Simulation summary

3C-SiC (uniaxially strained by +1% along [110]) was studied in PET-MAD-S 1.6 (machine-learned potential), where its energy relative to the unstrained cell equals 1.416 meV/atom and its uniaxial stress, positive in tension equals 4.238 GPa.